1. cubic O$_3$Y$_2$ (Ia$\bar{3}$, cubic), substitutional Mg on the Y site (site 2 of 2), site fraction 1/16: PBE total magnetic moment per cell 1 μB, largest local magnetic moment (spin contribution) 0.069 μB
2. YScSi3N4O3 (Cmm2): LDA effective mass of electrons 1.16 mₑ
3. hexagonal CuPSr (P6$_3$/mmc, hexagonal), (11$\bar{2}$0) surface, 8.3 Å thick film: r2SCAN (remark: doubtful: it includes the strain energy of another functional's geometry) surface energy γ 1.0 J/m²
4. TaN (P-6m2), neutral B interstitial, under -2.4% of biaxial strain in the (0001) plane, 36-atom cell: PBEsol maximum host-atom displacement 0.072 Å